Simulation summary

Compound	Space group	Case	Functional	Remark	Result
calcium copper oxychloride	I4/mmm, tetragonal	-1.2% (001) biaxial strain	PBE+D4	-	average DOS within approximately ±0.2 eV of the Fermi level 0.113 states/eV per atom
Mg₅SeTe₄	I4̄, tetragonal	-	DFT-PBEsol	-	me* 0.17 m₀
SnPb5C4Ge2	P3m1	-	DFT-PBEsol	-	density 8.798 g/cm^3; nearest-neighbor distance averaged over all atoms 2.399 Å; unit cell dimension a 3.643 Å; unit cell dimension c 22.14 Å; average distance from the Pb site to the atoms in its nearest-neighbour shell 2.458 Å
brannerite-type CdV2O6	C2/m	-	DFT-PBEsol	doubtful	me* 1.71 m₀
ZrSnTe4	-	sheet	DFT-r2SCAN	-	electron work function 5.36 eV
NbTaIn₂O₈	I4̄m2, tetragonal	-	MACE-MPA-0 (machine-learned potential)	without LO-TO splitting	top zone-centre optical mode 838 1/cm
In₃PAs₂	Imm2, orthorhombic	-	GFN1-xTB (tight binding)	-	bulk modulus B 57 GPa
Mn₂Sb₂Te₅	P3̄m1, trigonal	-	DFT (LDA)	-	magnetic moment per atom 1.08 μB/atom
B₃P₂As	Cmc2₁, orthorhombic	-	GFN1-xTB (tight binding)	without LO-TO splitting	top zone-centre optical mode 770 1/cm
LaIrGe3	I4mm	+1% biaxial strain in the (001) plane	MACE-MPA-0 (machine-learned potential)	-	E(ε) − E(0) 2.491 meV per atom; mean biaxial stress (tension positive) 1.937 GPa
alpha-gallium nitride	-	-0.75% (0001) biaxial strain	PET-OMat-S (machine-learned potential)	-	lowest zone-center optical phonon frequency (negative if imaginary) 143.0 1/cm
Zr₂SrCaO₆	Cmmm, orthorhombic	-	MS2	-	hole conductivity effective mass (directional harmonic mean) 1.272 m₀
HfPtS4	P2/m	-	r2SCAN+rVV10	-	me* 0.43 m₀
InScO₃	C2/m, monoclinic	at the lattice parameters of GaInO₃	optB86b-vdW	-	calculated minimum vertical band gap 3.517 eV
Hf₂LaKO₆	I4̄2m, tetragonal	[001] axis strained uniaxially by +3%	HSE06@PBE	-	calculated band-gap energy 6.15 eV
MoSSe	P3̄m1, trigonal	[0001] axis strained uniaxially by +3%	GW (G0W0 from LDA)	doubtful	calculated minimum vertical band gap 2.057 eV